Calculated properties

Q: What does transition-state theory on ωB97M-V//r2SCAN+rVV10 (no better than guessing on published processes) give for the initial uptake of dicarbonyl(cyclopentadienyl)(ethyl)ruthenium with no inhibitor on amorphous Si3N4 with 4.3 NH2 and 4.3 NH per nm² versus amorphous SiO2 with 4.1 OH per nm² (precursor at 10 Pa) (remark: r2SCAN+rVV10 missed its lab check on sticking probabilities; first steps on ideal surfaces, not a film's selectivity; one patch of a glass that a learned potential made; the limits are for a further step that takes 1 s or no time; the slab has a lower form; this approach missed its lab check on selectivity; uptake on SiO2 is rough)?
A: The lower bound on log₁₀(r_Si3N4/r_SiO2) at 350 °C is -8.0 and the upper limit of the common logarithm of the ratio of the uptake rate on Si3N4 to that on SiO2 at 350 °C is -5.3.